DFT results

At the r²SCAN level, V_C near the SiO$_2$/4H-SiC(1-100) interface (on the 4H-SiC side, 2.0 Å from interface 1, site with 4 Si nearest neighbors) (remark: one site in one model; the defect moves or rebonds away from this site; the same calculation in HSE06 missed its lab check) shows a +1/0 trap level above the valence band edge of 4H-SiC of 1.69 eV.